formula, symmetry, theory, result
W2PtNi, Pmm2, PBEsol, formation enthalpy -0.11 eV atom⁻¹
cubic SrCaPtZn, F4̄3m, HSE06, lowest Γ-point phonon frequency excluding acoustic modes (imaginary reported as negative) 52.23 cm^-1